DFT results

We ran r²SCAN+U on the (111) facet of monoclinic CuLaO3 (C2/c, No. 15) and found that its surface energy σ is 0.77 J m-2. When the (110) surface of Rb2LiSbF6 (Fm-3m) is calculated with r²SCAN+rVV10, the surface energy σ is 0.22 J m-2.